Simulation summary

Within r2SCAN, monoclinic C4 P2 Sn2 Ti7 W1 (space group Cm) (close pair) is found to have a minimum distance between the two tungsten atoms of 2.876 Å.